Simulation summary

* Ga6PSb5 (space group No. 25), Al dopant on a Ga site (site 3 of 4), 1 in 24: r2SCAN substitution energy -0.04 eV
* ordered Mg0.25Zn0.75Cu (space group No. 123), Ga dopant on a Zn site (site 3 of 3), 1 in 12: PBEsol substitution energy -0.06 eV
* Bi2OS2 (space group No. 36), Sn dopant on a Bi site (3-fold site), 1 in 12: r2SCAN+rVV10 (remark: doubtful: it includes the strain energy of another functional's geometry) substitution energy 0.49 eV
* Cu7In6 (space group No. 166), Zn dopant on an In site (16-fold site), 1 in 24: r2SCAN substitution energy -0.24 eV